First-principles data

Crystal & Symmetry & System & Theory & Remark & Result \\
\hline
m-HfO2(001), bare and reconstructed, then with O replaced by 2 Br at 0.9 per nm² & - & recoil ejection of HfBr from the surface, kick along the outward normal to the group HfBr as a whole with ligands that it shared with its neighbours, which has 4 Hf-O and 1 Hf-Br bonds to the surface and whose Hf lies 1.93 Å below the highest atom, 1.06 nm² cell at 0 K, one trajectory after a recoil of 22.05 eV, the departing fragment being the kicked atoms with any ligands that hung on them, less any that have broken away & r²SCAN molecular dynamics & - & kinetic energy of the departing fragment along the normal (at 118.91 fs) 5.90 eV; kinetic energy of the departing fragment along the normal (at 142.34 fs) 4.42 eV; kinetic energy of the departing fragment along the normal (at 175.34 fs) 3.02 eV; kinetic energy of the departing fragment along the normal (at 211.34 fs) 2.19 eV; kinetic energy of the departing fragment along the normal (at 250.34 fs) 2.26 eV \\
surface reaction MoO2I2_ads → MoO2I_ads + I_ads on Mo(321) with 10.8 × 10¹⁴ cm⁻² of preadsorbed H & - & cell cross-section 1.11 nm^2 & RPBE//rev-vdW-DF2 & the layer rearranges into a higher form than its reference, and a lower one may exist & energy of the transition state relative to the gas-phase reactant -2.67 eV; energy of the transition state less that on the clean surface, both relative to the gas 1.99 eV \\
initially unpassivated silicon (111), 2×2 adatom model with rest atoms, after adsorbing 10.4 bromine atoms per nm² & - & 1.53 nm^2 surface supercell & r²SCAN+rVV10 & a rebuilt layer, which a real surface needn't reach & mean Bader charge before the modification (surface Si bonded to 1 Br of the added atoms) 0.01 e; mean Bader charge after the modification (surface Si bonded to 1 Br of the added atoms) 0.58 e; mean length of the intact back bonds to Si before the modification (surface Si bonded to 1 Br of the added atoms) 2.385 Å; mean length of the intact back bonds to Si after the modification (surface Si bonded to 1 Br of the added atoms) 2.346 Å \\
(0001)-oriented wurtzite Al0.67Sc0.33N between shorted (110)-oriented molybdenum electrodes & - & 8 cation planes thick, ordered alloy with zigzag chains of the rarer cation, bcc Mo strained to fit the film, single domain, with Y in place of all the outermost cations at its top interface, polarized toward the top interface & TASK on r²SCAN+rVV10 geometries & the same calculation in HSE06 missed its lab check; an interface reacted & electron barrier (interface that the polarization points away from) 1.37 eV; electron barrier (interface that the polarization points toward) 2.21 eV; hole barrier (interface that the polarization points away from) 2.65 eV; hole barrier (interface that the polarization points toward) 1.80 eV \\
AlBrI2 adsorbed on Al-terminated D023-ZrAl3(110) & - & - & r²SCAN+rVV10//rev-vdW-DF2 & the same calculation in rev-vdW-DF2 missed its lab check; some starts fell apart, so it may be short-lived & adsorption energy (negative if bound) -2.66 eV; formation energy (against Al(s), HBr(g), HI(g) and H2(g)) -5.59 eV \\
Ru(Me-amd)2(CO)2 adsorbed on Ru(0001) precovered with 7.5 O per nm² & - & 1.59 nm² cell, Me-amd: N,N'-dimethylacetamidinate & rev-vdW-DF2 & - & shortest bond from adsorbate Ru to surface Ru 2.76 Å; shortest bond from adsorbate N to surface Ru 2.13 Å; shortest bond from adsorbate H to surface Ru 1.95 Å; shortest bond from adsorbate C to surface Ru 2.12 Å; longest C-N bond length within the adsorbate 1.49 Å; longest C-C bond length within the adsorbate 1.51 Å \\
α-Al2O3 & R-3c, rhombohedral & Y_Al–Zn_Al center, charge +1, spin 1, about C1 symmetry, nucleus: O with 4 Al at 1.88 to 2.04 Å, 2.45 Å from the atom with the most spin & r²SCAN on HSE06 geometries & - & quadrupole coupling eQVzz/h of ¹⁷O -1.16 MHz; net spin on the atom (in its Voronoi cell) 0.160 electrons \\
Mo3Si & Pm-3n & Cr on Si's site & optB86b-vdW on r²SCAN geometries & - & magnetic moment of Cr 1.28 μB \\
Ga2O3 in the amorphous state & - & O atom (bonded to 3 Ga; 3.58 Å from the defect) at an O vacancy (charge +2; the missing O was bonded to 3 Ga; nearest metals Ga at 2.4 Å, Ga at 2.7 Å, Ga at 2.8 Å, Ga at 3.0 Å and Ga at 3.0 Å) & LAK on r²SCAN geometries & such values missed their lab check; a learned potential made the glass & quadrupole coupling C_Q of ¹⁷O 5.00 MHz \\
gas-phase dissociative ionization e⁻ + SeH(NEt2) → SeH + NEt2⁺ (rearranged) + 2 e⁻ & - & - & r²SCAN-D4//ωB97X-D3(BJ) & not checked against measurements & thermochemical threshold energy at 0 K 7.05 eV \\
monoclinic O2Zr & P2_1/c, monoclinic & Al_Zr–Sc_Zr center, q = -1, S = 1/2, approximately C1 symmetry & r²SCAN on HSE06 geometries & this charge is never the stable one & net spin on all the Al atoms -0.01 electrons; net spin on all the O atoms 1.03 electrons; net spin on all the Sc atoms -0.01 electrons; net spin on all the Zr atoms -0.02 electrons \\
wurtzite AlN & - & B_Al–H_i center, spin magnetic moments of 0 and 1 μB in charge states +1 and 0, respectively & r²SCAN & one charge is never the lowest (negative U); such barriers missed their lab check, and real ones can be far lower & classical capture barrier from the configuration-coordinate curves (electron capture at charge +1) 0.10 eV; Marcus capture barrier (electron capture at charge +1) 0.01 eV; classical capture barrier from the configuration-coordinate curves (hole capture at charge 0) 1.25 eV; Marcus capture barrier (hole capture at charge 0) 1.79 eV \\
SiH2Cl on the Si-terminated (10-12) surface of NbSi2 precovered with 6.5 Br/nm² & - & cell cross-section 1.53 nm^2 & RPBE//rev-vdW-DF2 & the same calculation in rev-vdW-DF2 missed its lab check on clean surfaces; the surface itself rearranges & formation energy (against SiH4(g), HCl(g) and H2(g)) 0.23 eV; change in adsorption energy from the clean surface (positive if weaker) 1.25 eV \\
reaction SiI* + H* → HI* + Si* on Si-terminated TaSi2(10-12) precovered with 7.9 Si per nm² & - & cell cross-section 1.53 nm^2 & RPBE//rev-vdW-DF2 & the surface itself rearranges & activation barrier from the separately adsorbed reactants 1.37 eV \\
dissociation step *CH3OH → *CH3 + *OH on O/Rh(111) with 11.9 O atoms per nm² already on the surface & - & cell cross-section 1.01 nm^2 & harmonic transition-state theory on rev-vdW-DF2 & this method missed its lab check on clean surfaces' barriers & log10 of the forward rate constant in s⁻¹ (200 °C) -12.6; log10 of the forward rate constant in s⁻¹ (300 °C) -8.1; log10 of the forward rate constant in s⁻¹ (400 °C) -4.9; log10 of the backward rate constant in s⁻¹ (300 °C, per site at unit coverages) 0.1; log10 of the reaction probability per collision from the gas (300 °C, if the layer doesn't block it) -18.6 \\
amorphous oxide of In and Zn in the atomic ratio 1:1 & - & H atom (neighbours Zn at 1.62 Å (which has 3 O), In at 1.86 Å (4 O); nearest O at 2.46 and 2.50 Å; H at 2.20 Å) at an O vacancy holding two H (charge 0; as two H on metals; the missing O was bonded to 3 In and 1 Zn; nearest metals Zn at 1.9 Å, In at 2.1 Å, In at 2.2 Å, In at 2.8 Å and In at 3.0 Å) & LAK on r²SCAN geometries & such values missed their lab check, which had only other elements; a learned potential made the glass & quadrupole coupling C_Q of ²H 0.075 MHz; field-gradient asymmetry η 0.32 \\